DFT results

TiNbW₂N₄ (Pmm2), V_{W}[0] (site 1 of 2), 32-atom cell, from the pure elements | r²SCAN | ΔE_f -0.28 eV
(100)-oriented Ga₄AlAs₅ surface (Imm2), 4.0 Å film | optB88-vdW | valence band maximum below the vacuum level 5.34 eV
MoSi2-type Au₂Al, In_{Al}, 1 in 9 | r²SCAN | substitutional energy 0.80 eV
Mg₂Zn₂STe₃ (Pm), I_{S}, 1 in 4 | HSE | theoretical widest DOS gap near the Fermi level E_F 2.267 eV | theoretical energy separation between the highest filled and lowest empty states 0.000 eV
(110)-oriented NaCuC₂ surface (P4/mmm), 13.1 Å film | HLE17 | CBM depth below vacuum 3.90 eV
In2Ga5P3Sb4 (R3m) | GGA-PBEsol | stiffness matrix element C33 116.8 GPa | stiffness matrix element C44 28.57 GPa | isotropic Poisson ratio (VRH) 0.267 | empirical Vickers hardness estimate 4.860 GPa
Ba₂AlGa₃Se₈ (Pm) | HSE (remark: doubtful: it includes the strain energy of another functional's geometry) | alloy formation enthalpy from the Cccm parent compounds BaGa₂Se₄ and BaAl₂Se₄ 0.624 meV per atom
defect chalcopyrite HgAl₂S₄, V_{S}[0], 35-atom cell | HSE12s | theoretical widest DOS gap near the Fermi level E_F 2.839 eV | theoretical energy separation between the highest filled and lowest empty states 2.839 eV
TiGeTe₆ (C2/m) | PET-OMat-S+D3(BJ) (machine-learned potential) (remark: without LO-TO splitting) | highest-frequency Γ mode without LO–TO splitting 294 1/cm
Mg3Y3PtPd2 (P31m), neutral Mg-on-Pd antisite, 54-atom cell, from the pure elements | GGA-PBEsol | ΔE_f 2.34 eV
BaSr2TaN3 (Amm2) | r²SCAN | alloy formation enthalpy from the Cmcm parent compounds Sr₃TaN₃ and Ba₃TaN₃ 23.43 meV per atom
Zn₃Hg₂Se₂Te₃ (Imm2) | Stillinger-Weber (force field) | volume 27.9 Å³/atom
Al₂Si₂S₅O (Cm) | r²SCAN | orientationally averaged effective hole mass (harmonic average) 0.618 m_0 | Voigt–Reuss–Hill shear modulus 51.97 GPa | VRH Young's modulus 129.4 GPa | alloy formation enthalpy from the P3̄1m parent compounds AlSiO₃ and AlSiS₃ 75.40 meV per atom | isotropic Poisson ratio (VRH) 0.245 | longitudinal wave speed c_L in a polycrystal 7.540 km/s
CaAgTaS₄ (Cmcm), Sb_{Ca}, 1 in 4 | GGA-PBEsol (remark: doubtful) | M_tot per cell 0.327 μB | largest atomic spin magnetic moment 0.059 μB
B3 magnesium selenide, Cd_{Mg}, 1 in 27 | GGA-PBEsol | theoretical widest DOS gap near the Fermi level E_F 2.400 eV | theoretical energy separation between the highest filled and lowest empty states 2.400 eV [experimental value: undoped MgSe (zinc blende, F-43m): band gap 4.05 eV (300 K)]
BiGaSnTe (R3m), Si_{Sn}, 1 in 7 | r2SCAN+D3(BJ) | lattice parameter a 4.269 angstrom | lattice parameter c 25.49 angstrom | ⟨d⟩ from the doped site to its 4 NNs 2.594 angstrom | change in cell volume per atom -1.463 %